DFT results

Crystal	Symmetry	System	Theory	Remark	Work function [eV]
PdAuIn4Sb4	C222	(010) surface, 17.7 Å film	LDA	-	4.29
TaAsP	-	(100)-oriented film, film thickness ~12 Å, plane indexed on the ordered lattice, Bi replacing the outermost As atoms	HSE03	doubtful: this k-mesh is coarse for a metal	4.46